Calculated properties

Within WC, TiPdNi$_{4}$ (F$\bar{4}$3m, No. 216) (+2.4% [001] uniaxial strain) is found to have a calculated band-gap energy of 0.00 eV.
LuFeSi (I4/mmm, No. 139) was studied in HSE06 (remark: doubtful: it relaxed to a cell whose proportions differ from the given one's by over 8%), where its calculated band-gap energy equals 0.00 eV.
In the lab, InPO4 (Cmcm) shows a band gap of 3.8 eV. Within DD-RSH-CAM, indium orthophosphate (InPO$_{4}$) (P6$_{2}$22, No. 180) is found to have a calculated band-gap energy of 8.11 eV.
Within OFR2, Zr$_{2}$S (P6$_{3}$/mmc, No. 194) (under an applied pressure of 2.5 GPa) is found to have a calculated band-gap energy of 0.00 eV.
Cs$_{3}$RhF$_{6}$ (C2/m, No. 12) (-2% [010] uniaxial strain) was studied in HSE06, where its calculated band-gap energy equals 4.65 eV.
Within HSE06, BiP (C2/m) (at 0.5 GPa) is found to have a calculated band-gap energy of 0.00 eV.
Within PBEsol, ordered CdS$_{0.5}$Se$_{0.25}$Te$_{0.25}$ (P3m1, No. 156) (-1% [0001] uniaxial strain) is found to have a calculated band-gap energy of 0.00 eV.
Within mBJ, ordered PbCd$_{3}$Se$_{3.5}$S$_{0.5}$ (Cm, No. 8) is found to have a calculated band-gap energy of 0.84 eV.